Computed values

| Formula | Space group | System | Theory | Remark | Result |
|---|---|---|---|---|---|
| Ta(N(CH3)2)5 + OH → Ta(CH3NCH2)(N(CH3)2)4 + H2O in the gas phase | - | - | ωB97X-D3(BJ) | - | reaction entropy at 298 K and 1 bar 20.7 J/(mol K); zero-point contribution to the reaction enthalpy -3.3 kJ/mol |
| cuprite Cu2O | - | interstitial nitrogen (N_i) diffusion, path: the lowest for long-range travel, charge +1 | DD-r2SCAN | a rival form or path lies close; the supercell may bias an open shell's anisotropy; not checked against measurements | lowest principal value of the saddle's elastic dipole less the ground state's orientation average (positive if it expands the crystal) -6.7 eV; middle principal value of the saddle's elastic dipole less the ground state's orientation average (positive if it expands the crystal) -4.8 eV; highest principal value of the saddle's elastic dipole less the ground state's orientation average (positive if it expands the crystal) 0.2 eV |
| S-doped (21-31) twin boundary in hcp Ru | - | interstitial segregant, 3.21 atoms/nm² of boundary | PBEsol + Landauer transport | the same calculation in r2SCAN missed its lab check on pure metals' clean boundaries; may not be converged | specific resistance added to the clean boundary's -0.002 fΩ m²; specific resistance 0.765 fΩ m²; mean electron reflection probability 53.5 %; Landauer conductance per area 0.6998 ×10¹⁵ S/m² |
| cubic Y2O3 | - | Ca_Y–N_O pair, charge -1, spin 1/2, on the Y site with 6 O at a mean 2.28 Å, about C1 symmetry, nucleus: O with 4 Y at 2.26 to 2.31 Å, 3.0 Å from the atom with the most spin | PBEsol on HSE06 geometries | - | isotropic ¹⁷O hyperfine coupling a -9.67 MHz; axial ¹⁷O hyperfine coupling b (A∥ = a + 2b) -6.95 MHz; net spin on the atom (in its Voronoi cell) 0.044 electrons |
| hydroxylated (101) face of α-cristobalite SiO2 with 4.9 OH nm⁻² present as single silanols | - | band of the Si-O stretch of O bonded to Mo and Si (mixed with the Si-O stretch of OH bonded to Si; Mo-O stretch of O bonded to Mo and Si; one mode per cell) at the reacting site after the step O-MoCl4* + N2H4 → O-MoCl3(NHNH2)* + HCl (earlier: MoCl5 binds at O-H and loses Cl as HCl), lateral cell size 1.6 nm² | r2SCAN+rVV10 | the product may have lower forms | mean length of the stretching bonds 1.630 Å; Cartesian force constant between the bond's two atoms (along the bond) 21.2 eV/Å²; share of the named motion in the band 41 % |
| reaction Ni(CH2CHCH2)(Cp)* → Ni(CH2CHCH2)* + (Cp)* on Ni/Si-terminated NiSi(111) precovered with 2.6 N(CH3)2 per nm² | - | simulation cell of 1.16 nm² in the surface plane | optB88-vdW//rev-vdW-DF2 | the same calculation in rev-vdW-DF2 missed its lab check on clean surfaces' barriers; the barrier may be too high, as the path starts above the reactants' lowest state; the layer rearranges into a higher form than its reference, and a lower one may exist; the clean surface was searched harder than the layer; it binds differently on the clean surface; the clean surface's value is doubtful | energy of the transition state less that on the clean surface, both relative to the gas 0.97 eV |
| hexagonal Co | P63/mmc, no. 194 | (0001) cleavage through a layer of substitutional Ir on Co sites, 4.78 Ir atoms/nm² (1 per 4 primitive in-plane cells), charge-neutral supercell, cleavage plane between atomic layers 1.98 Å apart, Ir in the crystal prior to cleavage | PBEsol | - | Bader charge of Ir -0.64 e; shortest Ir-Co distance 2.457 Å; magnetic moment of Ir 0.42 μB; expansion normal to the sheet 0.11 Å |
| fluorosilicate glass (SiOF) with 7 atomic percent fluorine (model composition Si36F8O68) | - | reaction Si-O + HBr → Si-Br + H-O of one molecule with one Si-O bond, one 1.62 Å Si-O bond singled out for a low TS, attacked Si center bearing 1 F and 3 O, outgoing O attached to 2 Si with its other bond 122° from the one that breaks | r2SCAN+rVV10 | the glass is a bond-switching model | zero-point correction to the energy of the molecule beside the bond before it reacts (relative to the free gas and the empty glass) 0.04 eV |
| hexagonal titanium boride (TiB2) | P6/mmm, no. 191 | calcium diffusion via vacancies, substitutional on the Ti site, paired with V_Ti | r2SCAN | - | Bader charge of Ca (in the lowest state) 1.14 e; magnetic moment of Ca (in the lowest state) 0 μB; relaxation volume (in the lowest state) 6.5 Å³; shortest Ca-B distance (in the lowest state) 2.43 Å; shortest Ca-Ti distance (in the lowest state) 3.03 Å |
| amorphous GaZnO_x (Ga/Zn = 5/1) | - | O atom (bonded to 3 Ga; 2.30 Å from the defect) at an O vacancy (charge 0; the missing O was bonded to 3 Ga; nearest metals Ga at 1.5 Å, Ga at 1.6 Å, Ga at 2.3 Å, Ga at 3.4 Å and Ga at 3.4 Å) | HSE06 on r2SCAN geometries | such values missed their lab check; a learned potential made the glass | quadrupole coupling C_Q of ¹⁷O 4.99 MHz |
| amorphous GaZnO_x (Ga/Zn = 1/2) | - | H atom (neighbours Ga at 1.68 Å (which has 3 O), Zn at 1.75 Å (3 O); nearest O at 2.79 and 2.98 Å) at an O vacancy holding one H (charge +1; as H on metal; the missing O was bonded to 1 Ga and 2 Zn; nearest metals Ga at 1.8 Å, Zn at 1.9 Å, Zn at 2.6 Å, Zn at 3.4 Å and Ga at 3.4 Å) | LAK on r2SCAN geometries | such values missed their lab check, which had only other elements; a learned potential made the glass | quadrupole coupling C_Q of ²H 0.072 MHz; field-gradient asymmetry η 0.27 |
| aluminum nitride (AlN) | - | W_Al defect, net charge +2, 1 unpaired e⁻, 1E20 defects/cc, temperature 300 K, relaxation-time approx., free-carrier scattering omitted | HSE06 (partly with r2SCAN force constants) + T-matrix and Boltzmann transport | the same calculation in r2SCAN missed its lab check on dopants that give free carriers; the defect's scattering is probably a little low; leaves out scattering by the defect's spin or reorientation; from a small supercell, whose images affect the defect strongly; the force constants are rough | phonon frequency (below which 50% of the heat is carried) 6.8 THz; phonon mean free path (below which 50% of the heat is carried) 38 nm |
| In-site-doped InP (F-43m) with 6.1×10²⁰ Zr atoms per cm³ (3.12% of that sublattice) | - | neutral dopants repeated periodically, r2SCAN-rVV10 lattice constants of the undoped host, site symmetry -42m, SOC neglected | r2SCAN | not checked against measurements; another form is close in energy, and other methods may prefer it; one dopant per cell can't show mixed charge states; dopant states pin the Fermi level, so the carrier count is an estimate | number of free electrons per dopant 0.02 |
| corundum (Al2O3) | - | substitutional vanadium impurity at the aluminum site, charge 0, spin 1, about C3 symmetry, nucleus: Al with 6 O at 1.85 to 1.97 Å, 2.81 Å from the atom with the most spin, mean of 3 alike | HSE06 | the isotropic part lacks core polarization | isotropic ²⁷Al hyperfine coupling a 2.63 MHz; axial ²⁷Al hyperfine coupling b (A∥ = a + 2b) 0.86 MHz |
| gallium nitride (GaN) | - | Mn_Ga–N_i pair, ground-state configuration in each charge state | DD-r2SCAN | not checked against measurements | relaxation volume (charge -1, Fermi level at the valence band top) 11.6 Å³; relaxation volume (charge -1, Fermi level at the conduction band bottom) 5.5 Å³; slope of the formation energy with tensile biaxial strain in the (001) plane (charge -1, Fermi level at the valence band top) -236 meV/%; slope of the formation energy with tensile strain under uniaxial stress along [100] (charge -1, Fermi level at the valence band top, minimum over orientations) -104 meV/%; slope of the formation energy with tensile strain under uniaxial stress along [100] (charge -1, Fermi level at the valence band top, maximum over orientations) -67 meV/% |
| amorphous InGaO_x (In/Ga = 3/1) | - | Ga atom (bonded to 4 O; 3.98 Å from the defect) at an O vacancy with one H 3.7 Å away (charge -1; as H on metal; the missing O was bonded to 2 In and 1 Ga; the metals nearest to the vacant site are In at 2.0 Å, In at 2.0 Å, In at 3.4 Å, In at 3.4 Å and In at 3.5 Å) | r2SCAN | not checked against measurements; a learned potential made the glass; metals trap two of the electrons, and in HSE06 such forms are almost never as stable as charge +1; without the cell's charged background, about 0.2 eV higher per unit of positive charge; with the core hole its sign may differ | initial-state Ga 1s binding-energy shift (relative to its element's mean in the defect-free film) -0.05 eV; initial-state Ga 1s binding-energy shift (relative to the same atom without the defect) -0.08 eV |
| ZrSi2 | Cmcm | dissolved Mg, rich limits set by the pure elements or spontaneous vacancies, ignoring other compounds | optB86b-vdW on r2SCAN geometries | the same calculation in r2SCAN missed its lab check | equilibrium activation energy of diffusion by Si vacancies, from its most stable site (Zr-rich) 1.16 eV; equilibrium activation energy of diffusion by Si vacancies, from its most stable site (Si-rich) 2.17 eV |
| monoclinic ZrO2 | P21/c | C on O's site, on the O site with 3 Zr neighbours at a mean 2.09 Å, net spin 2 μB at charge +2 and 1 μB at charge +1, in a metastable form at charge +2 | r2SCAN | one charge is never the lowest (negative U); such values missed their lab check | emission width at 0 K (electron capture at charge +2) 0.49 eV |
| a single Co adatom at an A step (with a square microfacet) of Pd(111) | - | - | PBEsol | the adatom is metastable, as it's lower once it enters or rearranges the surface | distance to the nearest Pd atom (at the step's foot) 2.40 Å; Bader charge (at the step's foot) 0.45 e; magnitude of its Hirshfeld spin moment (at the step's foot) 2.32 μB |
| In-Ga-Zn oxide (amorphous, 4:1:1 metal atomic ratio) | - | In atom (bonded to 5 O; 3.91 Å from the defect) at an O vacancy holding two H (charge 0; as two H on metals; the missing O was bonded to 3 In and 1 Zn; nearest metals In at 2.2 Å, Zn at 2.2 Å, In at 2.3 Å, In at 2.5 Å and Ga at 3.2 Å) | HSE06 on r2SCAN geometries | such values missed their lab check, which had only other elements; a learned potential made the glass | quadrupole coupling C_Q of ¹¹⁵In 174 MHz |
| hydroxylated (-111) surface of monoclinic HfO2 (2.3 terminal OH/nm², 2.3 bridging OH/nm², 2.3 H2O/nm²) | - | surface Hf atom (bonded to 6 O, and to N of the adsorbate; 1.8 Å below the adsorbate-free surface's top heavy atom) beside the adsorbed product of the step O-H* + Ta(NMe2)5 → O-Ta(NMe2)4* + HNMe2, adsorbate coverage of 0.76 per nm² | PBEsol ΔSCF on r2SCAN+rVV10 geometries | its lab check passed, but had no case like this; the product may have lower forms; less sure for a transition metal in a compound | core-level Hf 4f7/2 binding-energy shift (relative to the substrate's own line) 0.15 eV |
| reaction SiH3CH3* → CH3* + SiH3* on Si-terminated MnP-type RhSi(011) (axes b < a < c) precovered with 4.4 PF3 per nm² | - | simulation cell of 1.58 nm² in the surface plane | harmonic transition-state theory on r2SCAN+rVV10//rev-vdW-DF2 | the same calculation in rev-vdW-DF2 missed its lab check on clean surfaces' barriers; only an estimate, as no saddle converged | log10 of the forward rate constant in s⁻¹ (200 °C) -11.4; log10 of the forward rate constant in s⁻¹ (300 °C) -7.3; log10 of the forward rate constant in s⁻¹ (400 °C) -4.5; log10 of the backward rate constant in s⁻¹ (300 °C, per site at unit coverages) -9.8; log10 of the reaction probability per collision from the gas (300 °C, if the layer doesn't block it) -20.0 |
| one Br atom + pristine 1L-WSe2 (1H phase, no substrate) | - | - | RPBE-D3(0) on r2SCAN+rVV10 geometries | barely checked against measurements | binding energy (at its deepest site, against the free atom, positive if bound) 0.89 eV; energy relative to ½ Br2 (at its deepest site) 0.22 eV |
| reaction Ir(EtCp)(cod)* → Ir(cyclo[CCH2CH2CHCHCH2CH2CH])(EtCp)* + H* on Ir(211) precovered with 7.7 O per nm² | - | 1.82 nm² cell, cod: 1,5-cyclooctadiene | optB88-vdW//rev-vdW-DF2 | the same calculation in rev-vdW-DF2 missed its lab check on clean surfaces' barriers; the barrier may be too high, as the path starts above the reactants' lowest state; the clean surface was searched harder than the layer; it binds differently on the clean surface | energy of the transition state less that on the clean surface, both relative to the gas 3.50 eV |
| In-Ga-Zn oxide (amorphous, 1:3:6 metal atomic ratio) | - | Zn atom (bonded to 4 O at 1.87 to 2.29 Å), quenched structure 5, no defects | HSE06 on r2SCAN geometries | such values missed their lab check; a learned potential made the glass | quadrupole coupling C_Q of ⁶⁷Zn 37.0 MHz |
| reaction Mo(CH2CHCH2)Cp(CO)2* → Mo(CH2CHCH2)Cp(CO)* + CO* on Mo(110) precovered with 11.4 O per nm² | - | simulation cell of 1.75 nm² in the surface plane | harmonic transition-state theory on RPBE//rev-vdW-DF2 | the layer has a lower arrangement that the search missed; the layer rearranges into a higher form than its reference, and a lower one may exist; only an estimate, as no saddle converged; may be too fast, as any rise to the separated fragments isn't counted | log10 of the reaction probability per collision from the gas (300 °C, if the layer doesn't block it) -38.7 |
| amorphous In-Ga-Zn oxide (In:Ga:Zn = 1:1:4) | - | O atom (neighbours Ga at 1.84 Å (which has 4 O), Ga at 1.88 Å (5 O), Zn at 2.02 Å (5 O), Zn at 2.25 Å (5 O)), defect-free, quenched sample 6 | HSE06 ΔSCF on r2SCAN geometries | not checked against measurements; a learned potential made the glass | core-level O 1s binding-energy shift (relative to its element's mean in the defect-free film) 0.08 eV |
| Si DB backed by three Si atoms near the Si(001)/Al2O3 interface | - | 0.9 Å into the Si from interface 1, the upper (001) face of Si against Al2O3, total charge 0, reaction: Si-H + NH3 → Si-NH2 + H2 | r2SCAN+rVV10 | one path at one site in one model; an end point may not be fully relaxed; the path dips below its start; not checked against measurements | energy of the initial state relative to the neutral passivated site alone and NH3 in the gas 0.44 eV |
| uncovered (100) face of Si0.5Ge0.5, reconstructed into asymmetric dimers with primitive (2×2) periodicity | - | surface Si atom (bonded to Si and 2 Ge, and to N of the adsorbate; 0.6 Å below the adsorbate-free surface's top heavy atom) beside intact adsorbed Hf(NMe2)4, adsorbate coverage of 0.82 per nm² | HSE06 ΔSCF on r2SCAN+rVV10 geometries | its lab check passed, but had no case like this; one random arrangement of the alloy; a bond of the surface opens | core-level Si 2p3/2 binding energy (from the vacuum level of the adsorbate-free surface, calibrated to one measured line) 104.62 eV; core-level Si 2p3/2 binding-energy shift (relative to the substrate's own line) 0.39 eV |
| polar orthorhombic Hf0.5Zr0.5O2 (space group 29) with cation-site Ba at 3.12% and compensating O vacancies on 1.56% of the O sublattice | - | ε = -1% (biaxial), (001) film, Zr16Hf15BaO63 SQS supercell, uniform P reversal, spacer and polar layers trading places | r2SCAN | not checked against measurements | switching barrier 70.9 meV per formula unit; energy of the reversed state relative to the start, with the dopants left in place 30.7 meV per formula unit; spontaneous polarization (half the charge switched along c) 50.4 μC/cm² |
| an α-In2Se3-type monolayer of AlGaS2Se (S-Al-Se-Ga-S from the bottom) | - | the polar form is the one with its fourfold metal below, in the reversed form with its fourfold metal above, on the polar form's lattice | PBEsol | not checked against measurements | energy relative to the polar form -399.70 meV per 5-atom cell; electrostatic potential step (vacuum above minus below) 1.702 V |
| reaction AlI2* + NiCl2* → AlClI2* + NiCl* on the Al-terminated NiAl(100) surface | - | - | optB88-vdW//rev-vdW-DF2 | the same calculation in rev-vdW-DF2 missed its lab check; an adsorbate has partly split | activation barrier from the separately adsorbed reactants 0.45 eV |